InB2N2P (P3m1) / HSE06 hybrid DFT / calculated band-gap energy 0.00 eV
orthorhombic NiGe (Pnma), +1.5% shear strain between [010] and [100] / OFR2 / mean density of states in a window of roughly ±0.2 eV centred on EF 0.319 states/eV per atom
V2Co4PtGeSi4 (I4mm), under 5 GPa / r2SCAN meta-GGA / average volume per atom 11.5 Å^3/atom
Sc5AgS8 (F-43m) / DFT (PBEsol) / C44 26.85 GPa / νH 0.380 / polycrystalline longitudinal elastic wave velocity vl 5.687 km/s / polycrystalline shear wave velocity 2.502 km/s / Debye temperature ΘD from the average sound velocity 302.9 K
Cs3TcO4 (I-42m) / r2SCAN meta-GGA / enthalpy of formation -1.74 eV atom⁻¹
Sc6AsP2Sb3 (C2/m), -1.5% biaxial strain in the (010) plane / r²SCAN+SOC / mean density of states in a window of roughly ±0.4 eV centred on EF 0.192 states/eV per atom
U4Te3O4 (I4/mmm), +4.5% uniaxial strain along [001] / r2SCAN meta-GGA / magnetization M 0.91 μB per atom
CP2OSe2 (P212121) / MS1 / calculated band-gap energy 0.93 eV
Co6Fe3Al2In (Immm), -1.5% uniaxial strain along [100] / DFT (PBEsol) / maximum distance from In to its first-shell neighbors 2.905 Å / average transverse strain 0.463 %
tetragonal Sr3Ru2O7, +1.8% shear, axes [110] and [001] / PBEsol+DMFT / largest paramagnetic-state d-shell local moment at long times 1.190 Bohr magnetons / largest instantaneous d-electron local moment 1.833 Bohr magnetons / quasi-particle mass in units of the bare band mass 2.564
Ag3SO4F (P-43m) / SevenNet-0 (machine-learned potential) / enthalpy of formation -0.91 eV atom⁻¹
MnAg3 (I4/mmm), on the lattice of MnPd3 / PBEsol+DMFT / largest paramagnetic-state d-shell local moment at long times 3.725 Bohr magnetons / largest instantaneous d-electron local moment 3.808 Bohr magnetons